DFT results

orthorhombic MgBa2As2 (space group Cmc21) by PET-MAD-S 1.6 (machine-learned potential) => E_f -1.29 eV per atom